Calculated properties

Li2GeSO2 (Cc) | PBEsol0 (remark: doubtful: it includes the strain energy of another functional's geometry) | energy of mixing from Li2GeO3 and Li2GeS3 in the Imm2 structure: 112.7 meV/atom